First-principles data

Within r2SCAN meta-GGA, hexagonal Mn2Fe3Ge (P6_3/mmc) is found to have a cell volume per atom of 13.2 Å^3/atom.

Within r2SCAN meta-GGA, the (10-11) surface plane of trigonal Lu2AgGa3 (P3m1) is found to have a surface energy σ of 1.36 J m⁻².

Bi2Te2Se on SnS2 was studied in r²SCAN+rVV10, where its binding energy between the layers equals 13.0 meV/Å², its van der Waals gap equals 3.49 angstrom and its interlayer dipole step equals -0.0909 eV.

Within r²SCAN+rVV10, a BiInO3 (100)/AgAlSe2 (110) stack is found to have a work of separation of 1.27 J m⁻², a shortest film–substrate distance of 1.75 angstrom and a dipole potential step across the interface of -0.707 eV.